At the N12 level, Al5P2AsSb2 (R3m) (R3m order with 14% unlike pairs) (remark: doubtful: it includes the strain energy of another functional's geometry) shows a relative energy vs. the R3m ordering with 29% heteroatomic pairs of -0.568 meV atom⁻¹.